{"formula": "SbSCl", "sg": "Pnma", "xc": "PET-MAD-S 1.6+D3(BJ) (machine-learned potential)", "volume [Å³ per atom]": 25}
{"formula": "NbNiSi", "sg": "F-43m", "xc": "optB88-vdW", "density of states within about 0.2 eV of the Fermi level [states/eV per atom]": 0.966, "mean Fermi velocity [10⁵ m/s]": 2.999, "shear modulus (Hill average) [GPa]": 66.82, "Young's modulus (Hill average) [GPa]": 177.8, "elastic constant C11 [GPa]": 256.4, "elastic constant C12 [GPa]": 134.4}
{"formula": "EuRu6Ga3Ge", "sg": "P-6m2", "xc": "PBE+U", "formation energy [eV per atom]": 0.0}
{"formula": "perovskite potassium zinc fluoride", "xc": "rSCAN", "remark": "doubtful", "hole mass (harmonic mean over directions) [m_e]": 1.175}
{"formula": "IrPtGe2", "sg": "Pmn21", "case": "+1.6% biaxial strain in the (001) plane", "xc": "PET-OMat-S (machine-learned potential)", "volume [Å³ per atom]": 17}
{"formula": "BiCrMoO6", "sg": "P42nm", "xc": "r2SCAN meta-GGA", "largest spin moment on one atom [μB]": 2.840}
{"formula": "HfZr2SiO8", "sg": "Cm", "xc": "r2SCAN meta-GGA", "calculated smallest direct gap [eV]": 4.089}
{"formula": "dibarium nitride", "sg": "R-3m", "case": "at 1 GPa", "xc": "revPBE", "density of states within about 0.2 eV of the Fermi level [states/eV per atom]": 0.624, "mean Fermi velocity [10⁵ m/s]": 2.788}
{"formula": "InGaO3", "sg": "R32", "case": "+1.5% biaxial strain in the (10-10) plane", "xc": "HSE06@PBE", "calculated smallest direct gap [eV]": 3.146, "experiment": "unstrained InGaO3 (β-Ga2O3 type, C2/m): band gap 3.3 eV (approximate)"}
{"formula": "I2O5", "sg": "P21/c", "case": "+1.5% biaxial strain in the (010) plane", "xc": "SCAN", "calculated band gap [eV]": 3.1}
{"formula": "InGa3Se3S", "sg": "P3m1", "case": "+1% uniaxial strain along [0001]", "xc": "PBE+D3(BJ)", "remark": "without LO-TO splitting", "highest zone-center phonon [cm⁻¹]": 300}
{"formula": "zinc-blende CdSe", "sg": "F-43m", "case": "+1% uniaxial strain along [110], other dimensions held", "xc": "DFT-LDA", "mean distance to the nearest neighbour [Å]": 2.613, "shortest distance from Se to its first shell of neighbours [Å]": 2.613, "longest distance from Se to its first shell of neighbours [Å]": 2.615}
{"formula": "W2TeO9", "sg": "Cmmm", "xc": "GGA-PBE", "remark": "doubtful", "hole mass (harmonic mean over directions) [m_e]": 1.531}
{"formula": "NbRuC", "sg": "P-62m", "xc": "BLYP", "density of states within about 0.2 eV of the Fermi level [states/eV per atom]": 0.587}
{"formula": "ordered BaHf0.5Zr0.5O3", "sg": "P4/mmm", "xc": "HSE06@PBE", "calculated band gap [eV]": 5.2}
{"formula": "ordered Ba0.5Sr0.5HfO3", "sg": "P4/mmm", "case": "-1% uniaxial strain along [110]", "xc": "GLLB-SC", "remark": "doubtful", "hole mass (harmonic mean over directions) [m_e]": 1.461}